r2SCAN run on In2Ga3BAl2P8 (space group Pm, monoclinic) finished: volume = 20 Å³ per atom
HSE06 run on Al3PAs2 (space group P3m1, trigonal), neutral phosphorus monovacancy, supercell of 24 atoms (remark: doubtful) finished: net spin moment of the cell = 0.500 μB, largest spin moment on one atom = 0.036 μB
r2SCAN run on TaTiB4 (space group P6/mmm), neutral Ta vacancy, 24-atom cell finished: density of states within about 0.4 eV of the Fermi level = 0.152 states/eV per atom
rev-vdW-DF2 run on WMoSeTe3 (space group P3m1, trigonal), neutral tungsten monovacancy, relative to the pure elements, supercell of 24 atoms finished: formation energy = 2.3 eV
PBEsol run on tetragonal WSi2 (space group I4/mmm), neutral Si vacancy, under -3.6% of biaxial strain in the (001) plane, 27-atom cell finished: mean outward shift of the defect site's first shell of neighbours = -0.029 Å, largest shift of a host atom = 0.142 Å
PBEsol run on CdHfAs2O8 (space group I-4m2, tetragonal) (remark: without LO-TO splitting) finished: highest zone-center phonon = 874 cm⁻¹
LDA run on MoSeTe (space group P-3m1, trigonal), 2D sheet, 1-layer slab (remark: doubtful) finished: electron affinity = 3.7 eV
LAK run on HfTiVN3 (space group P3m1), O substituting for N (next to 3 Hf and 3 Ti), 16.7% O finished: density of states within about 0.4 eV of the Fermi level = 0.493 states/eV per atom
PBE+D3(BJ) run on Ga2SeS (space group P-6m2, hexagonal), neutral antisite selenium on the gallium sublattice (next to 1 Ga and 3 S), supercell of 32 atoms finished: mean outward shift of the defect site's first shell of neighbours = 0.214 Å, largest shift of a host atom = 0.860 Å
optB88-vdW run on MgIr2Si (space group Fm-3m) finished: density of states within about 0.4 eV of the Fermi level = 0.481 states/eV per atom
HSE06 run on Ga3Te2Se, 2D sheet finished: ionization energy = 5.5 eV
MEAM (force field) run on (001) Co3Cu2 surface (space group C2/m, monoclinic), film 7.9 angstroms in thickness finished: surface energy = 1.7 J/m²
PBE+D4 run on (100) Cd3F2Br4 surface (space group I4/mmm, tetragonal), film 8.1 angstroms in thickness finished: ionization energy = 7.3 eV
PBE run on In3Al2P2As3 (space group Cm), neutral Al-on-In antisite (next to 4 As), 30-atom cell, from the pure elements finished: formation energy = -0.7 eV
r2SCAN run on BaSrTi2O6 (space group Amm2, orthorhombic), tantalum atom occupying a titanium lattice site, 1 out of 6 finished: computed widest gap near the Fermi level = 2.426 eV, computed gap between filled and empty levels = 0.000 eV; vs observed: Ba0.5Sr0.5TiO3 (alloy, Pm-3m): optical gap 3.2 eV (film, spin-coated at 8000 rpm on Si, annealed at 850 C, Tauc plot from reflectance)
r2SCAN run on (11-20) In3GaN4 surface (space group R3m, rhombohedral), film 5.2 angstroms in thickness finished: electron affinity = 4.5 eV
LDA (VWN) run on LiZn, (111) film, about 11 Å thick, with Cu for the outermost Li finished: density of states within about 0.2 eV of the Fermi level = 0.382 states/eV per atom
PBEsol run on Rb4MoS4 (space group P-43m), neutral S-on-Mo antisite, 36-atom cell finished: mean outward shift of the defect site's first shell of neighbours = 0.600 Å, largest shift of a host atom = 0.884 Å
r2SCAN run on (001) scheelite-type YVO4 surface (space group I41/a, tetragonal), film 8.3 angstroms in thickness finished: electron affinity = 4.5 eV
PBE run on Nb2C (space group P-3m1, trigonal) finished: density of states within about 0.2 eV of the Fermi level = 0.471 states/eV per atom
optB88-vdW run on HfTiSe2Te2 (space group P2/m, monoclinic), iodine atom occupying a selenium lattice site, 1 out of 8 finished: substitution energy = 0.2 eV
vdW-DF-cx run on YCBr (space group C2/m, monoclinic) finished: density of states within about 0.2 eV of the Fermi level = 0.269 states/eV per atom
revPBE run on PdNi2 (space group P-3m1) finished: density of states within about 0.2 eV of the Fermi level = 1.649 states/eV per atom, mean Fermi velocity = 2.532 10⁵ m/s, spin polarisation near the Fermi level = -77.18 %, largest spin moment on one atom = 0.793 μB
PBE run on (100) Co2HfSi2 surface (space group I4/mmm, tetragonal), film 3.7 angstroms in thickness finished: work function = 4.7 eV